Calculations on rhenium molybdenum oxide (ReMoO6) (P4mm, tetragonal) with WC yield a formation energy of -1.9 eV per atom. Calculations on lead titanium ruthenium oxide (Pb2TiRuO6) (P4/mmm, tetragonal) with TPSS (remark: doubtful: it includes the strain energy of another functional's geometry) yield a formation energy of -1.7 eV per atom. With PET-MAD-S 1.6 (machine-learned potential), we obtain for NbSe2F (Amm2) a formation energy of -1.3 eV per atom. Calculations on Al8Se7S (Pm, monoclinic) with rev-vdW-DF2 yield a formation energy of -0.8 eV per atom. Calculations on lanthanum cobalt iodide (La2Co2I) (P-6m2, hexagonal) with PET-OMat-S (machine-learned potential) yield a formation energy of -0.7 eV per atom. With PBE, we obtain for platinum arsenide (Pt2As) (P4/nmm, tetragonal) a formation energy of 0.0 eV per atom. Calculations on NbTi3Ge4Si4 (C2, monoclinic) with PBEsol yield a formation energy of -0.6 eV per atom. With LDA, we obtain for titanium platinum silicide (TiPtSi4) (R-3m, rhombohedral) (remark: doubtful: it includes the strain energy of another functional's geometry) a formation energy of -0.4 eV per atom. With SevenNet-0 (machine-learned potential), we obtain for Ru2Al9 (P21/c) a formation energy of -0.4 eV per atom. With PBEsol, we obtain for Pb2BiAsO6 (P4/mmm, tetragonal) a formation energy of -1.0 eV per atom. With PBEsol, we obtain for PbTiO2S (P4mm) a formation energy of -1.9 eV per atom. Calculations on cotunnite-type CaH2 (Pnma) with PW91 (remark: doubtful: it includes the strain energy of another functional's geometry) yield a formation energy of -0.6 eV per atom. In the lab, CaH2 (Pnma) shows a formation enthalpy of -181.5 kJ/mol (orthorhombic). With PBE, we obtain for intermetallic Pt3Zn2Al (P4/mmm, tetragonal) a formation energy of -0.7 eV per atom. With SevenNet-l3i5 (machine-learned potential), we obtain for intermetallic MnFePtPd (Pmmm, orthorhombic) a formation energy of -0.2 eV per atom. Calculations on indium gallium sulfide (InGaS2) (P-6m2, hexagonal) with r2SCAN+D3(BJ)-ATM yield a formation energy of -0.8 eV per atom. With PET-OMat-S (machine-learned potential), we obtain for cobalt palladium germanide (CoPdGe2) (P2_1, monoclinic) a formation energy of -0.2 eV per atom.